First-principles data

Within LDA, Ga3AsSb2 [I-4m2] (biaxially strained by +3% in the (001) plane) (remark: doubtful) is found to have an energy relative to the unstrained structure of 13.05 meV/atom.
Within PBE, Ga5P2As2Sb [R3m] (-2.4% biaxial strain in the (10-10) plane) is found to have an energy relative to the unstrained structure of 11.57 meV/atom and an average in-plane stress (tensile positive) of -3.337 GPa.
BaSrHf2O6 [P4/mmm] ([110]–[001] shear strain: +1.2%) was studied in r²SCAN, where its energy relative to the unstrained structure equals 0.595 meV/atom and its τ equals 1.129 GPa.
Within PBEsol, CdO [F-43m] (-1.5% biaxial strain in the (001) plane) is found to have an energy relative to the unstrained structure of 0.884 meV/atom and an average in-plane stress (tensile positive) of -0.596 GPa.
HfZrGe2O8 [P2] (biaxially strained by +0.5% in the (100) plane) was studied in PET-MAD-S 1.6 (machine-learned potential), where its energy relative to the unstrained structure equals 0.452 meV/atom and its average in-plane stress (tensile positive) equals 1.154 GPa.
Within PBE, InSn [Cmme] (biaxially strained by -3% in the (100) plane) (remark: doubtful) is found to have an energy relative to the unstrained structure of 4.935 meV/atom.
aluminum(III) oxide (Al2O3) [R-3] (biaxially strained by +0.8% in the (0001) plane) was studied in rigid-ion Morse (force field), where its energy relative to the unstrained structure equals 2.139 meV/atom and its average in-plane stress (tensile positive) equals 4.906 GPa.
MgZn2O3 [I-4m2] (biaxially strained by +1% in the (100) plane) was studied in PBEsol, where its energy relative to the unstrained structure equals 1.481 meV/atom and its average in-plane stress (tensile positive) equals 2.175 GPa.
barium boride (BaB6) [Pm-3m] (biaxially strained by -1.5% in the (111) plane) was studied in PBEsol, where its energy relative to the unstrained structure equals 5.307 meV/atom and its average in-plane stress (tensile positive) equals -5.199 GPa.
W2MoO9 [Cmmm] (+3% (100) biaxial strain, out-of-plane dimension fixed) was studied in PBEsol, where its energy relative to the unstrained structure equals 38.42 meV/atom and its average in-plane stress (tensile positive) equals 13.22 GPa.
CsSnI2Br [P4/mmm] (+2.4% (001) biaxial strain, out-of-plane dimension fixed) was studied in MACE-MPA-0+D3(BJ) (machine-learned potential), where its energy relative to the unstrained structure equals 7.287 meV/atom and its average in-plane stress (tensile positive) equals 1.031 GPa.
Within PET-MAD-S 1.6 (machine-learned potential), wurtzite zinc monoselenide (+2% (0001) biaxial strain, out-of-plane dimension fixed) is found to have an energy relative to the unstrained structure of 7.814 meV/atom and an average in-plane stress (tensile positive) of 2.639 GPa.